First-principles data

Within scalar-relativistic r2SCAN, an isolated pair of neutral Be and Ne atoms (lowest electronic state found) is found to have a highest occupied orbital eigenvalue ε_H at 2 Å of -5.15 eV, a highest occupied orbital eigenvalue ε_H at 2.2 Å of -5.33 eV, a highest occupied orbital eigenvalue ε_H at 2.4 Å of -5.46 eV, a highest occupied orbital eigenvalue ε_H at 2.6 Å of -5.56 eV, a highest occupied orbital eigenvalue ε_H at 2.8 Å of -5.63 eV and a highest occupied orbital eigenvalue ε_H at 3 Å of -5.67 eV.

Within DFT-PBEsol, Lu-doped layered hexagonal AlN (33.3% of cation sites, layers held flat) (film constrained in plane to the (0001) net of the wurtzite phase, equibiaxial strain +1%, alloy modeled by one Al32Lu16N48 SQS) (remark: not checked against measurements) is found to have a total energy relative to the wurtzite-structure film of 220.5 meV per formula unit.

gaseous Ti(NO3)4 (from the crystal with space group P21/c, 4 formula units per primitive cell) was studied in rev-vdW-DF2, where its dipole moment μ equals 0.00 D, its lowest harmonic frequency ω_min equals 56 1/cm and its mean Ti–O bond distance equals 2.087 Å.

the reaction cyclo[CH(SiH2)CHCHCHCH]* → cyclo[CH(SiH)CHCHCHCH]* + H* on Si-terminated hexagonal MoSi2(10-11) was studied in RPBE//rev-vdW-DF2 (remark: not checked against measurements), where its reaction energy with each species adsorbed separately equals -0.58 eV.

Sb on Nb's site in B-Nb2O5 (C2/c) was studied in DFT (r2SCAN), where its Bader charge on Sb for defect charge state q = 0 equals 3.16 e.

Within DFT-PBEsol, Cu2 Ga1 Sr1 (R-3m, No. 166) (remark: not checked against measurements) is found to have a λ_ep of 0.422, a transport electron-phonon coupling constant λ_tr along a of 0.410, a transport electron-phonon coupling constant λ_tr along c of 0.505 and a logarithmic mean phonon energy, ω_log of 9.84 meV.

the gas-phase dissociative electron attachment e⁻ + PH2(OSiMe3) → PH2⁻ + OSiMe3 was studied in PBE0-D3(BJ)//ωB97X-D3(BJ) (remark: not checked against measurements), where its thermodynamic threshold energy at 0 K equals 2.66 eV.

The point defect Ti_Si in Si (spin state with total moment 0 μB for defect charge 0 and 1 μB for defect charge -1) was studied in DFT (r2SCAN) (remark: one charge would lose its carrier to a band; such barriers missed their lab check, and real ones can be far lower), where its ΔE_b for electron capture, q = 0 (classical, from potential energy curves along the configuration coordinate) equals 0.03 eV and its Marcus-theory energy barrier to electron capture, initial charge 0 equals 0.03 eV.

a Si dangling bond (backed by three N) near the interface of SiO2 on Si3N4 (model 2) (within non-crystalline Si3N4, 2.3 Å from interface no. 1) was studied in hybrid DFT (HSE06) (remark: one site in one model), where its net magnetic moment (spin only) in charge state 0 equals 1 Bohr magnetons, its d(Si–N), shortest bond of the Si atom, q = 0 equals 1.714 Å, its IAO atomic charge of Si for the defect in charge state 0 equals 1.12 e and its largest atomic Hirshfeld spin population, on Si, charge state 0 equals 0.63 Bohr magnetons.

Within r2SCAN+rVV10, planar-constrained hexagonal h-GaN with 16.7% of the cations replaced by Mg and 16.7% by Hf (zero external stress, random alloy modelled by one Ga32Mg8Hf8N48 SQS) (remark: not checked against measurements) is found to have a unit-cell edge length a of 3.428 Å and a unit-cell parameter c of 4.572 Å.

Within a collision-limit estimate on ωB97M(2)//PBE0-D3(BJ), the gas-phase reaction InCpMe2 → InCpMe + Me (remark: not checked against measurements) is found to have a log₁₀ of the upper-bound high-pressure-limit rate coefficient in s⁻¹ at 200 °C of -8.9, a log₁₀ of the upper-bound high-pressure-limit rate coefficient in s⁻¹ at 300 °C of -4.0 and a log₁₀ of the upper-bound high-pressure-limit rate coefficient in s⁻¹ at 400 °C of -0.6.

Within DFT (r2SCAN), the Σ67 [1-10](337) STGB in fcc Al (remark: not checked against measurements; a lower structure may exist; the work of separation may be too high; may depend on the cell's size) is found to have a work of separation of 1.70 J/m^2.

Within HSE06 on r2SCAN+rVV10 geometries, zinc- and tantalum-codoped wurtzite GaN, with 33.3% and 16.7% of cation sites occupied, respectively (0 GPa, one Ga24Zn16Ta8N48 quasirandom supercell, lowest of the unconstrained ferroelectric switching paths found, 48 formula units) is found to have a calculated bandgap energy (at the transition state) of 2.51 eV.

An O atom (in C4H12NO3Si; bonded to 2 O) of the adsorbed product of the step O-SiMe2(NMe2)* + O3 → O-SiMe(NMe2)(CH2-OOOH)* (earlier: SiMe2(NMe2)2 binds at O-H and loses NMe2 as HNMe2) on α-cristobalite SiO2(101) with 4.9 single silanols per nm² (coverage 0.61 per nm²) was studied in HSE06 ΔSCF on r2SCAN+rVV10 geometries (remark: not checked against measurements; the product may have lower forms; less sure, as electrons probably drifted into a level that the hole pulls down), where its core-level O 1s binding-energy shift (relative to O bonded to 2 O in gaseous O3) equals -7.06 eV.

the reaction Mo(CH2CHCH2)Cp(CO)2* + O* → Mo(CH2CCH2)Cp(CO)2* + OH* on Mo(111) was studied in r2SCAN+rVV10//rev-vdW-DF2 (remark: this method puts whole depositions too far uphill), where its reaction energy with each species adsorbed separately equals -0.83 eV.

the reaction Al(C2H5)(acac)* → Al(C2H5)* + acac* on Al/Co-terminated CoAl(110) (acac: acetylacetonate) was studied in harmonic transition-state theory on r2SCAN+rVV10//rev-vdW-DF2 (remark: the same calculation in rev-vdW-DF2 missed its lab check on barriers; the saddle has no imaginary mode on a rigid slab; DFT didn't follow the whole path; the slab's lower magnetic state isn't used), where its log10 of the backward rate constant in site⁻¹ s⁻¹ at 300 °C and unit coverages equals 8.9.